When a surface Al atom (bonded to 3 O, and to O of the adsorbate; 0.3 Å above the adsorbate-free surface's top heavy atom) beside intact adsorbed acetone on clean (0001) face of Al2O3 in the alpha phase (θ = 0.73 nm⁻²) is calculated with HSE06 ΔSCF on r2SCAN+rVV10 geometries, the Al 2p3/2 chemical shift referenced to the substrate's own Al 2p3/2 line is -0.16 eV.